Computed values

compound & space group & case & theory & result \\
\hline
CsSiO6I & P312 & - & LAK & cell volume per atom 15.8 A^3/atom \\
ordered CdS$_{0.5}$Se$_{0.25}$Te$_{0.25}$ & I-4 & - & DFT (PBEsol) & formation energy from the elements -0.54 eV atom⁻¹ \\
MoS$_3$ & Imma & +1% biaxial strain in the (001) plane & r2SCAN meta-GGA & lattice parameter a 6.898 Å; lattice constant b 8.136 Å; lattice constant c 5.536 Å; calculated density 4.108 g/cm^3; mean NN distance 2.247 Å; shortest Mo nearest-neighbour distance 2.331 Å \\
YRh2B2C & I4/mmm & - & r2SCAN meta-GGA & electrical resistivity at 300 K 18.3 uOhm cm \\